According to HSE06+SOC, holes in CaIn2F8 [C2/m] (remark: The holes are so heavy that they may hop rather than move in bands, which the calculation assumes) has a thermopower S with 1e+18 carriers/cm³ at room temperature of 819 μV/K, a thermopower S with 1e+19 carriers/cm³ at room temperature of 621 μV/K, a thermopower S with 1e+20 carriers/cm³ at room temperature of 423 μV/K and a thermopower S with 1e+21 carriers/cm³ at room temperature of 227 μV/K.
According to HSE06+SOC, hole-type charge carriers in niobium tetrachloride [C2/m, monoclinic] (remark: The holes are so heavy that they may hop rather than move in bands, which the calculation assumes) has a thermopower S with 1e+18 carriers/cm³ at room temperature of 785 μV/K, a thermopower S with 1e+19 carriers/cm³ at room temperature of 587 μV/K, a thermopower S with 1e+20 carriers/cm³ at room temperature of 388 μV/K and a thermopower S with 1e+21 carriers/cm³ at room temperature of 180 μV/K.
According to HSE06+SOC, holes in Ca4AsNSe [I4mm] has a thermopower S with 1e+18 carriers/cm³ at room temperature of 431 μV/K, a thermopower S with 1e+19 carriers/cm³ at room temperature of 244 μV/K, a thermopower S with 1e+20 carriers/cm³ at room temperature of 110 μV/K and a thermopower S with 1e+21 carriers/cm³ at room temperature of 36 μV/K.
At the HSE06+SOC level, electron transport in Pb2O(OH)I [C2/m, monoclinic] shows a thermopower S with 1e+18 carriers/cm³ at room temperature of -464 μV/K, a thermopower S with 1e+19 carriers/cm³ at room temperature of -270 μV/K, a thermopower S with 1e+20 carriers/cm³ at room temperature of -110 μV/K and a thermopower S with 1e+21 carriers/cm³ at room temperature of -41 μV/K.
According to r2SCAN+SOC, electrons in Ag4ZrSe4 [I-42m] has a thermopower S with 1e+18 carriers/cm³ at room temperature of -360 μV/K, a thermopower S with 1e+19 carriers/cm³ at room temperature of -174 μV/K and a thermopower S with 1e+20 carriers/cm³ at room temperature of -51 μV/K.
At the HSE06 level, electrons in HoScO3 [Pnma] shows a thermopower S with 1e+18 carriers/cm³ at room temperature of -750 μV/K, a thermopower S with 1e+19 carriers/cm³ at room temperature of -551 μV/K, a thermopower S with 1e+20 carriers/cm³ at room temperature of -355 μV/K and a thermopower S with 1e+21 carriers/cm³ at room temperature of -171 μV/K.
According to r2SCAN+SOC, holes in AgBiS2 [R-3m] (remark: The undoped crystal's own electrons and holes change the coefficient by 10 μV/K or more up to 10¹⁹ per cm³ at 600 K and up to 10²⁰ at 900 K, and the second set's often at heavier doping and lower temperature too. Those values hang on the gap, and on giving electrons and holes the same relaxation time. r2SCAN usually makes a gap too narrow. HSE06 gives these bands a gap of 0.67 eV) has a thermopower S with 1e+18 carriers/cm³ at room temperature of 582 μV/K, a thermopower S with 1e+19 carriers/cm³ at room temperature of 386 μV/K, a thermopower S with 1e+20 carriers/cm³ at room temperature of 205 μV/K and a thermopower S with 1e+21 carriers/cm³ at room temperature of 75 μV/K.
At the r2SCAN+SOC level, hole-type charge carriers in Ba2SrO3 [Immm, orthorhombic] shows a thermopower S with 1e+18 carriers/cm³ at room temperature of 690 μV/K, a thermopower S with 1e+19 carriers/cm³ at room temperature of 492 μV/K, a thermopower S with 1e+20 carriers/cm³ at room temperature of 299 μV/K and a thermopower S with 1e+21 carriers/cm³ at room temperature of 119 μV/K.
According to HSE06+SOC, hole-type charge carriers in AgInTeSe [Cc, monoclinic] has a thermopower S with 1e+18 carriers/cm³ at room temperature of 400 μV/K, a thermopower S with 1e+19 carriers/cm³ at room temperature of 226 μV/K, a thermopower S with 1e+20 carriers/cm³ at room temperature of 110 μV/K and a thermopower S with 1e+21 carriers/cm³ at room temperature of 40 μV/K.
At the r2SCAN+SOC level, electron transport in BaCa2Te3 [P-3m1, trigonal] shows a thermopower S with 1e+18 carriers/cm³ at room temperature of -489 μV/K, a thermopower S with 1e+19 carriers/cm³ at room temperature of -293 μV/K, a thermopower S with 1e+20 carriers/cm³ at room temperature of -120 μV/K and a thermopower S with 1e+21 carriers/cm³ at room temperature of -29 μV/K.
According to HSE06+SOC, hole-type charge carriers in SrYAgSe3 [Cmcm, orthorhombic] has a thermopower S with 1e+18 carriers/cm³ at room temperature of 440 μV/K, a thermopower S with 1e+19 carriers/cm³ at room temperature of 252 μV/K, a thermopower S with 1e+20 carriers/cm³ at room temperature of 117 μV/K and a thermopower S with 1e+21 carriers/cm³ at room temperature of 36 μV/K.
At the r2SCAN+SOC level, holes in Ba4SeS3 [Cmmm] shows a thermopower S with 1e+18 carriers/cm³ at room temperature of 566 μV/K, a thermopower S with 1e+19 carriers/cm³ at room temperature of 372 μV/K, a thermopower S with 1e+20 carriers/cm³ at room temperature of 200 μV/K and a thermopower S with 1e+21 carriers/cm³ at room temperature of 98 μV/K.
According to HSE06+SOC, electron transport in Ag5VS4F2 [Amm2, orthorhombic] has a thermopower S with 1e+18 carriers/cm³ at room temperature of -531 μV/K, a thermopower S with 1e+19 carriers/cm³ at room temperature of -337 μV/K, a thermopower S with 1e+20 carriers/cm³ at room temperature of -165 μV/K and a thermopower S with 1e+21 carriers/cm³ at room temperature of -41 μV/K.
According to r2SCAN+SOC, electron transport in Ruddlesden–Popper Li2La2Ti3O10 has a thermopower S with 1e+18 carriers/cm³ at room temperature of -479 μV/K, a thermopower S with 1e+19 carriers/cm³ at room temperature of -280 μV/K, a thermopower S with 1e+20 carriers/cm³ at room temperature of -91 μV/K and a thermopower S with 1e+21 carriers/cm³ at room temperature of -36 μV/K.
At the r2SCAN+SOC level, hole-type charge carriers in Lu3BC3 [Cmcm, orthorhombic] (remark: The undoped crystal's own electrons and holes change the coefficient by 10 μV/K or more up to 10²¹ per cm³ at 300 K, up to 10²¹ at 600 K and up to 10²¹ at 900 K, and the second set's often at heavier doping and lower temperature too. Those values, of which some even have their sign reversed, hang on the overlap, and on giving electrons and holes the same relaxation time. r2SCAN can close a real gap. HSE06 gives these bands no gap) shows a thermopower S with 1e+18 carriers/cm³ at room temperature of -4 μV/K, a thermopower S with 1e+19 carriers/cm³ at room temperature of -4 μV/K, a thermopower S with 1e+20 carriers/cm³ at room temperature of -4 μV/K and a thermopower S with 1e+21 carriers/cm³ at room temperature of 1 μV/K.
According to r2SCAN+SOC, hole-type charge carriers in Sr2Bi2O5 [P21/m, monoclinic] has a thermopower S with 1e+18 carriers/cm³ at room temperature of 640 μV/K, a thermopower S with 1e+19 carriers/cm³ at room temperature of 442 μV/K, a thermopower S with 1e+20 carriers/cm³ at room temperature of 245 μV/K and a thermopower S with 1e+21 carriers/cm³ at room temperature of 85 μV/K.
At the r2SCAN+SOC level, electron transport in BaCa2Si3O9 [P-1, triclinic] shows a thermopower S with 1e+18 carriers/cm³ at room temperature of -392 μV/K, a thermopower S with 1e+19 carriers/cm³ at room temperature of -203 μV/K and a thermopower S with 1e+20 carriers/cm³ at room temperature of -62 μV/K.
At the r2SCAN+SOC level, hole-type charge carriers in KSbO2 [C2/c, monoclinic] shows a thermopower S with 1e+18 carriers/cm³ at room temperature of 678 μV/K, a thermopower S with 1e+19 carriers/cm³ at room temperature of 480 μV/K, a thermopower S with 1e+20 carriers/cm³ at room temperature of 284 μV/K and a thermopower S with 1e+21 carriers/cm³ at room temperature of 113 μV/K.
According to r2SCAN+SOC, electrons in Cu2AuSbS4 [I-42m] (remark: The undoped crystal's own electrons and holes change the coefficient by 10 μV/K or more up to 10²⁰ per cm³ at 300 K, up to 10²⁰ at 600 K and up to 10²¹ at 900 K, and the second set's often at heavier doping and lower temperature too. Those values, of which some even have their sign reversed, hang on the overlap, and on giving electrons and holes the same relaxation time. r2SCAN can close a real gap. HSE06 gives these bands a gap of 0.34 eV) has a thermopower S with 1e+18 carriers/cm³ at room temperature of 0 μV/K, a thermopower S with 1e+19 carriers/cm³ at room temperature of -13 μV/K, a thermopower S with 1e+20 carriers/cm³ at room temperature of -79 μV/K and a thermopower S with 1e+21 carriers/cm³ at room temperature of -30 μV/K.
According to r2SCAN+SOC, electrons in Hf3ZrO8 [P-1] has a thermopower S with 1e+18 carriers/cm³ at room temperature of -595 μV/K, a thermopower S with 1e+19 carriers/cm³ at room temperature of -398 μV/K, a thermopower S with 1e+20 carriers/cm³ at room temperature of -209 μV/K and a thermopower S with 1e+21 carriers/cm³ at room temperature of -65 μV/K.
According to HSE06+SOC, electron transport in potassium trichlorocuprate(I) [Pnma, orthorhombic] has a thermopower S with 1e+18 carriers/cm³ at room temperature of -383 μV/K, a thermopower S with 1e+19 carriers/cm³ at room temperature of -194 μV/K and a thermopower S with 1e+20 carriers/cm³ at room temperature of -63 μV/K.
According to HSE06+SOC, electrons in InS [P-6m2] has a thermopower S with 1e+18 carriers/cm³ at room temperature of -279 μV/K, a thermopower S with 1e+19 carriers/cm³ at room temperature of -110 μV/K and a thermopower S with 1e+20 carriers/cm³ at room temperature of -30 μV/K.
According to r2SCAN+SOC, hole-type charge carriers in AuBS2 [C2/c, monoclinic] has a thermopower S with 1e+18 carriers/cm³ at room temperature of 517 μV/K, a thermopower S with 1e+19 carriers/cm³ at room temperature of 321 μV/K, a thermopower S with 1e+20 carriers/cm³ at room temperature of 144 μV/K and a thermopower S with 1e+21 carriers/cm³ at room temperature of 36 μV/K.
At the r2SCAN+SOC level, electron transport in ordered PbZr0.75Ti0.25O3 [Pm, monoclinic] shows a thermopower S with 1e+18 carriers/cm³ at room temperature of -421 μV/K, a thermopower S with 1e+19 carriers/cm³ at room temperature of -236 μV/K, a thermopower S with 1e+20 carriers/cm³ at room temperature of -138 μV/K and a thermopower S with 1e+21 carriers/cm³ at room temperature of -79 μV/K.
According to r2SCAN+SOC, electron transport in KDyS2 [R-3m, rhombohedral] has a thermopower S with 1e+18 carriers/cm³ at room temperature of -535 μV/K, a thermopower S with 1e+19 carriers/cm³ at room temperature of -338 μV/K, a thermopower S with 1e+20 carriers/cm³ at room temperature of -156 μV/K and a thermopower S with 1e+21 carriers/cm³ at room temperature of -43 μV/K.
At the HSE06+SOC level, electrons in AgBS2 [R3c] shows a thermopower S with 1e+18 carriers/cm³ at room temperature of -665 μV/K, a thermopower S with 1e+19 carriers/cm³ at room temperature of -467 μV/K, a thermopower S with 1e+20 carriers/cm³ at room temperature of -272 μV/K and a thermopower S with 1e+21 carriers/cm³ at room temperature of -100 μV/K.
At the HSE06+SOC level, hole-type charge carriers in CuGeON [Pmc21, orthorhombic] shows a thermopower S with 1e+18 carriers/cm³ at room temperature of 564 μV/K, a thermopower S with 1e+19 carriers/cm³ at room temperature of 367 μV/K, a thermopower S with 1e+20 carriers/cm³ at room temperature of 178 μV/K and a thermopower S with 1e+21 carriers/cm³ at room temperature of 36 μV/K.
At the HSE06+SOC level, electron transport in Ga4SiO8 [C2/m, monoclinic] shows a thermopower S with 1e+18 carriers/cm³ at room temperature of -350 μV/K, a thermopower S with 1e+19 carriers/cm³ at room temperature of -165 μV/K and a thermopower S with 1e+20 carriers/cm³ at room temperature of -46 μV/K.
At the r2SCAN+SOC level, hole-type charge carriers in Bi6GeSe10 [R-3m, rhombohedral] (remark: The undoped crystal's own electrons and holes change the coefficient by 10 μV/K or more up to 10¹⁸ per cm³ at 300 K, up to 10¹⁹ at 600 K and up to 10²⁰ at 900 K, and the second set's often at heavier doping and lower temperature too. Those values, of which some even have their sign reversed, hang on the gap, and on giving electrons and holes the same relaxation time. r2SCAN usually makes a gap too narrow. HSE06 gives these bands a gap of 0.18 eV) shows a thermopower S with 1e+18 carriers/cm³ at room temperature of 181 μV/K, a thermopower S with 1e+19 carriers/cm³ at room temperature of 151 μV/K, a thermopower S with 1e+20 carriers/cm³ at room temperature of 140 μV/K and a thermopower S with 1e+21 carriers/cm³ at room temperature of 46 μV/K.
According to HSE06+SOC, electrons in AlPO4 [I-4] has a thermopower S with 1e+18 carriers/cm³ at room temperature of -419 μV/K, a thermopower S with 1e+19 carriers/cm³ at room temperature of -227 μV/K and a thermopower S with 1e+20 carriers/cm³ at room temperature of -76 μV/K.
According to r2SCAN+SOC, holes in Cu2MgSiSe2S2 [Fmm2] has a thermopower S with 1e+18 carriers/cm³ at room temperature of 582 μV/K, a thermopower S with 1e+19 carriers/cm³ at room temperature of 386 μV/K, a thermopower S with 1e+20 carriers/cm³ at room temperature of 209 μV/K and a thermopower S with 1e+21 carriers/cm³ at room temperature of 108 μV/K.
At the r2SCAN+SOC level, hole-type charge carriers in molybdenum(VI) oxide [Cmcm, orthorhombic] shows a thermopower S with 1e+18 carriers/cm³ at room temperature of 726 μV/K, a thermopower S with 1e+19 carriers/cm³ at room temperature of 528 μV/K, a thermopower S with 1e+20 carriers/cm³ at room temperature of 330 μV/K and a thermopower S with 1e+21 carriers/cm³ at room temperature of 136 μV/K.